Simulation summary

formula  symmetry  functional  hole effective mass along a direction 11° from [10−1] [m_0]  hole effective mass along a direction 16° from [101] [m_0]  m*h,b [m_0]
TaCuF6  C2/m, #12  r²SCAN+rVV10  3.0  4.6  25